{"formula": "InAlSe2", "sg": "Cc", "case": "Bi substituting for Se (site 2 of 2), 1 in 16", "xc": "DFT (PBEsol)", "substitution energy [eV]": 2.19}
{"formula": "Zr2Ni4GaSb", "sg": "P-3m1", "case": "(10-10) surface, 3.6 Å film", "xc": "PBEsol+DMFT", "largest lasting moment of a d shell in the paramagnet [μB]": 0.092, "largest instantaneous moment of a d shell [μB]": 1.011, "mass enhancement of the quasiparticles": 1.244}